Computed values

| Formula | Symmetry | lab value | Theory | Result |
|---|---|---|---|---|
| SrZn₂P₂ | Pnma | - | r²SCAN | ρ_calc 4.66 g/cc; cohesive energy of the solid 3.12 eV per atom |
| bismuth arsenate (BiAsO₄) | P4/nbm | BiAsO4 (monoclinic, P21/c): density = 7.14 g/cm³ (298 K) | r²SCAN | ρ_calc 7.64 g/cc; decomposition energy (negative if stable) 40 meV per atom; cohesive energy of the solid 4.14 eV per atom |
| CrB-type CaSi | Cmcm | density = 2.386 g/cm³ (X-ray) | r²SCAN | ρ_calc 2.39 g/cc; decomposition energy (negative if stable) -64 meV per atom; cohesive energy of the solid 3.98 eV per atom; DOS at E_F 0.37 per eV per atom |
| IrPt₂B₃ | P6̄m2 | - | r²SCAN | ρ_calc 14.87 g/cc; cohesive energy of the solid 6.24 eV per atom; DOS at E_F 0.196 per eV per atom |
| Cs₂HgS₂ | I4/mmm | - | r2SCAN+rVV10 | ρ_calc 4.21 g/cc; decomposition energy (negative if stable) 30 meV per atom; cohesive energy of the solid 2.71 eV per atom |
| LiRhPdGe | Pnma | - | r²SCAN | ρ_calc 9.18 g/cc; decomposition energy (negative if stable) 3 meV per atom; cohesive energy of the solid 4.37 eV per atom; DOS at E_F 0.29 per eV per atom |
| Na3PO2S2 | Cmc21 | - | r2SCAN+rVV10 | ρ_calc 2.27 g/cc; decomposition energy (negative if stable) 41 meV per atom; cohesive energy of the solid 4.06 eV per atom |
| LaNi₂Sb₂ | P4/nmm | - | GGA-PBEsol | ρ_calc 8.44 g/cc; DOS at E_F 0.43 per eV per atom |